We ran HSE06 on hexagonal ordered InGa0.5Al0.5O3 (P-6m2) (at 20 GPa) and found that its theoretical band gap is 4.2 eV.